o-HfO2 in Pca21, Ti_Hf–O_i center, charge +1, spin 1/2, about C1 symmetry, nucleus: O with 1 Ti at 2.04 Å and 2 Hf at 2.04 to 2.17 Å, 2.43 Å from the atom with the most spin by r2SCAN on HSE06 geometries (remark: this charge is never the stable one; the electron may be partly the host's own; the sign means little, as η is near 1) -> ¹⁷O NQCC -1.57 MHz
β-Ga2O3 in C2/m, Rh on Ga's site, charge +1, spin 1/2, on the Ga site with 6 O at a mean 2.00 Å, about Cs symmetry, nucleus: O with 3 Ga at 1.90 to 2.13 Å and 1 Rh at 1.98 Å, 1.98 Å from the atom with the most spin by PBEsol on HSE06 geometries (remark: the sign means little, as η is near 1) -> ¹⁷O NQCC 3.35 MHz